First-principles data

compound, space group, system, functional, remark, result
ordered Cu2Cd0.5Zn0.5SnS4, "P-42m, No. 111", "Al incorporated on the Sn sublattice (AlSn), on the 1c site with fractional coordinates (0, 0, 0.5)", r2SCAN with HSE06 band edges, -, (−/0) level relative to the valence band maximum 0.06 eV; (−/0) level's depth below the conduction band minimum 1.07 eV
CsSbF4, Pbam, "Sr on Cs's site, site 4h at 0.14 0.76 0.5", r2SCAN with HSE06 band edges, -, (0/+) level relative to the valence band maximum 3.16 eV; (0/+) level's depth below the conduction band minimum 2.68 eV
SnNb2O6, "C2/c, No. 15", In incorporated on the Sn sublattice (InSn), DD-RSH-CAM, -, (0/+) level relative to the valence band maximum 1.18 eV; (0/+) level's depth below the conduction band minimum 1.65 eV; (−/0) level relative to the valence band maximum 1.53 eV; (−/0) level's depth below the conduction band minimum 1.30 eV
Ca4MgSi2N6, "Fddd, No. 70", Mg vacancy (VMg), HSE06, further charges may be stable, (+/2+) level relative to the valence band maximum 0.19 eV; (+/2+) level's depth below the conduction band minimum 3.46 eV; (−/+) level relative to the valence band maximum 0.49 eV; (−/+) level's depth below the conduction band minimum 3.16 eV; (2−/−) level relative to the valence band maximum 0.79 eV; (2−/−) level's depth below the conduction band minimum 2.86 eV
BiSb3Te6, "Cm, No. 8", Te self-interstitial (Te_i), DD-RSH-CAM, -, (2+/4+) level relative to the valence band maximum 0.02 eV; (2+/4+) level's depth below the conduction band minimum 0.35 eV
hexagonal GaN, -, defect pair of Li incorporated on the Ga sublattice and Li at an interstitial site (Li_Ga–Li_i), r²SCAN, -, (−/0) level relative to the valence band maximum 0.22 eV
Mg2ZnTe3, "Cc, No. 9", "Mg vacancy (VMg), site at 0 0.08 0, multiplicity 4, Wyckoff letter a", r2SCAN+rVV10 with HSE06 band edges, -, (2−/−) level relative to the valence band maximum 1.36 eV; (2−/−) level's depth below the conduction band minimum 1.57 eV
pre-perovskite PbTiO3, -, "Cl incorporated on the O sublattice (ClO), Wyck. 8h, x/a = 0.26, y/b = 0.55, z/c = 0", HSE06, -, (0/+) level relative to the valence band maximum 2.78 eV; (0/+) level's depth below the conduction band minimum 0.73 eV